formula	space group	theory	result
VCrAlC	P-3m1	r²SCAN	plasma frequency 2.60 eV; rms Fermi velocity 2.09 ×10⁵ m/s; resistivity times mean free path 16.8 ×10⁻¹⁶ Ω m²; lowest plasma frequency 1.18 eV; highest plasma frequency 3.08 eV; resistivity times mean free path along best axis 12.2 ×10⁻¹⁶ Ω m²
Ag2NiMn2S6	C2/m	HSE	calculated least direct gap 1.16 eV